First-principles data

| crystal | symmetry | functional | net magnetic moment [μB per atom] |
|---|---|---|---|
| Mg2CoIr5B2 | P4/mbm | r2SCAN | 0.0 |
| TiTa3Fe8 | R3m | r2SCAN | 1.3 |
| Ba(O2)5 | P4/mmm | r2SCAN+rVV10 | 0.0 |
| SrPu2H8 | C2/m | r2SCAN | 0.0 |
| Cu2MnPaO6 | P1 | r2SCAN+U | 0.0 |
| BaPbMnSe3 | Cmcm | r2SCAN+rVV10 | 0.0 |
| K2AgCuCl6 | C2/m | r2SCAN+U+rVV10 | 0.0 |
| Ag2Ru2O7 | C2/m | r2SCAN | 0.0 |
| Sc6Sn2C | Fm-3m | r2SCAN | 0.3 |
| RhNpRuO6 | P-31c | r2SCAN | 0.0 |
| NbVFe4 | F-43m | r2SCAN | 0.9 |
| Cs2Au2PaTe4 | C2/m | r2SCAN+rVV10 | 0.0 |
| Sr2Mn12P7 | P-6 | r2SCAN | 0.1 |
| Sc3Zr3MnAs2 | P-62m | r2SCAN | 0.1 |
| TlNi(CO3)2 | R-3 | r2SCAN+U | 0.0 |
| Rb2VI5Br | Fmm2 | r2SCAN+U+rVV10 | 0.0 |